First-principles data

## CaLaPd2Pb2 (P-3m1)
HSE06 hybrid DFT results
computed bandgap energy: 0.0 eV

## Y₆WO₁₂ (#148), +2% uniaxial strain along [0001]
HSE06 hybrid DFT results
computed bandgap energy: 4.7 eV

## NbCo₂Cu₃Al₂ (#156), on the lattice of NbIr2Cu3Al2
DFT-LDA results
computed bandgap energy: 0.0 eV

## AuCl₃ (#14), +4.5% shear strain between [001] and [010]
GW (G0W0 from r²SCAN) results
computed bandgap energy: 3.1 eV

## Sn3Si2 (R-3m), at 2 GPa
optPBE-vdW results
computed bandgap energy: 0.0 eV

## Sc3CuSiS7 (P63)
HSE06 hybrid DFT results
remark: doubtful: the k-points may have missed a band edge, or a crossing of bands
computed bandgap energy: 2.6 eV

## Ba₆Mo₃O₁₄ (#143)
OFR2 results
computed bandgap energy: 0.0 eV

## Co₂Ag₂Ir₃ (#8), -1.6% biaxial strain in the (001) plane
DFT (PBEsol) results
computed bandgap energy: 0.0 eV